First-principles data

crystal, symmetry, functional, n-type dopability limit below the conduction-band minimum (CBM) [eV], p-type Fermi-level pinning energy above the valence-band maximum [eV], "lower of the two doping limits, each measured into the gap from its band edge [eV]"
CdHg2S2Se, Cmc2_1, "the study of doping limits (r²SCAN, against HSE06's band edges)", -0.76, 0.16, -0.76